Computed values

Calculations on an O atom (of a hydroxyl; neighbours In at 2.06 Å (which has 5 O), In at 2.10 Å (6 O); H at 0.988 Å; 0.99 Å from the defect) at interstitial H (charge +1; as a hydroxyl; nearest metals In at 2.6 Å, In at 2.6 Å, Ga at 2.8 Å, Zn at 3.1 Å and In at 3.1 Å) in amorphous InGaZnO4 with a low mass density of 5.53 g cm⁻³ with r²SCAN (remark: such values missed their lab check; a learned potential made the glass; includes a lasting rearrangement of the glass; the sign means little, as η is near 1) yield a ¹⁷O quadrupolar coupling constant C_Q of 6.02 MHz and an EFG tensor asymmetry of 0.80.